crystal	functional	remark	thermochemical threshold energy at 0 K [eV]
gas-phase dissociative electron attachment e⁻ + MoO2Cl(OiPr) → MoO2Cl⁻ + OiPr	ωB97M-V//ωB97X-D3(BJ)	not checked against measurements; a ground state's spin is unsure	1.63
dissociative (e,2e) reaction of gas-phase Ta(CF₃)Cl₄ leading to neutral Ta(CF₃)Cl₃ and the Cl⁺ ion	r2SCAN-D4//ωB97X-D3(BJ)	not checked against measurements	16.92
gas-phase dissociative electron attachment e⁻ + MoMe(CO)3 → MoMe(CO)2⁻ + CO	PBE0-D3(BJ)//ωB97X-D3(BJ)	not checked against measurements; a ground state's spin is unsure	0.26
gas-phase dissociative electron attachment e⁻ + Ta(OEt)3 → Ta(OEt)2⁻ + OEt	B2GP-PLYP-D3(BJ)//ωB97X-D3(BJ)	not checked against measurements; a ground state's spin is unsure; spin-contaminated; a structure keeps a stray imaginary mode	4.70